AlI3 on Al/Sc-terminated Al3Sc(111) in the presence of preadsorbed N(CH3)2 (4.3 × 10¹⁴ cm⁻²), surface cell area 1.16 nm²; rev-vdW-DF2 (remark: an adsorbed state may be short-lived); minimum adsorbate–surface I–Sc distance: 3.14 Å; longest Al-I bond length in the adsorbate: 2.58 Å